Computed values

Task: estimate the RPBE//rev-vdW-DF2 result for a C6H8 (1,3-cyclohexadiene) adlayer on Rh(100) (1.16 nm² cell, chd: 1,3-cyclohexadiene) (remark: not checked against measurements; at best metastable in rev-vdW-DF2; a forced packing, past saturation; lies above a mixture of thinner and denser layers in rev-vdW-DF2).
Answer: mean energy of adsorption per adsorbed species at 4.3 nm⁻² (more negative = stronger binding, zero = unbound) 0.95 eV